DFT results

Compound; Case; Functional; Remark; Isotropic ¹⁷O hyperfine coupling [MHz]; Principal ¹⁷O hyperfine value (smallest in size) [MHz]; Principal ¹⁷O hyperfine value (middle in size) [MHz]; Principal ¹⁷O hyperfine value (largest in size) [MHz]
InGaZnO4 (amorphous); "O atom (neighbours Ga at 2.04 Å (which has 5 O), In at 2.12 Å (6 O), In at 2.13 Å (5 O), In at 2.49 Å (5 O); 2.61 Å from the defect) at an O vacancy (charge +1; the missing O was bonded to 3 In and 1 Zn; nearest metals In at 2.1 Å, In at 2.3 Å, In at 2.4 Å, Zn at 2.4 Å and Zn at 3.0 Å)"; LAK on r²SCAN geometries; "not checked against measurements; a learned potential made the glass; it may ionize in a larger cell; this form is never the stable one in HSE06"; -90.0; -83.0; -83.0; -103